Calculated properties

crystal; space group; system; method; remark; result
InAs:Sn (F-43m, [Sn] = 1.1×10²¹ cm⁻³, 6.25% of the As sublattice); -; neutral dopant repeated periodically, cell clamped at the dopant-free r2SCAN+rVV10 lattice, SO coupling ignored; HSE06 on r2SCAN geometries; "not checked against measurements; the mass is rough, as the band is strongly mixed"; band velocity renormalization v/v_undoped at the Fermi surface (corrected for Brillouin-zone folding) 1.04
zinc-blende ZnS; -; silver replacing zinc neighboring chlorine replacing sulfur (Ag_Zn–Cl_S), in the q = 0 charge state; DFT (r2SCAN); such values missed their lab check, which had only other elements; "initial-state chemical shift of the S 2p binding energy with respect to the defect-free host, averaged over 3 atoms located 3.1 Å from the center of the defect -0.41 eV; initial-state chemical shift of the Zn 2p binding energy with respect to the defect-free host, averaged over 3 atoms located 3.2 Å from the center of the defect 0.28 eV; initial-state chemical shift of the S 2p binding energy with respect to the defect-free host, averaged over 2 atoms located 4.0 Å from the center of the defect 0.10 eV; initial-state chemical shift of the Zn 2p binding energy with respect to the defect-free host, averaged over 3 atoms located 4.8 Å from the center of the defect -0.17 eV; initial-state chemical shift of the S 2p binding energy with respect to the defect-free host, averaged over 3 atoms located 4.9 Å from the center of the defect 0.13 eV"
YAl3N4; Cm, #8; silver replacing aluminum (Ag_Al), alloy with ordered site occupancy, 2a crystallographic site with 4 adjacent nitrogen atoms, 1.96 Å away on average; r2SCAN with HSE06 band edges; "less sure for a partly filled d or f shell; the host's gap may be too narrow"; "acceptor level (0/−) above Ev 1.09 eV; acceptor level (0/−) below Ec 2.62 eV; double acceptor level (−/2−) above Ev 1.57 eV; double acceptor level (−/2−) below Ec 2.14 eV"
Mo3Si; Pm-3n; Be migration by the vacancy mechanism, on Mo's site, paired with a vacancy of Mo; PBEsol on r2SCAN geometries; not checked against measurements; solute–vacancy binding energy (positive = attractive) 0.04 eV